Calculated properties

r2SCAN+rVV10 gives a surface O atom (bonded to 3 Al, and to P of the adsorbate; level with the adsorbate-free surface's top heavy atom; one of 3 alike) beside reacted PCl3 (split into P (on O) and 3 × Cl (on Al)) on bare α-Al2O3 (0001) substrate (coverage 0.73 per nm²) (remark: other products may be lower) a minimum O–Al bond length of 1.94 Å, a distance from O to its farthest bonded Al neighbor of 2.22 Å and a r(O_surf–P_ads) of 1.68 Å.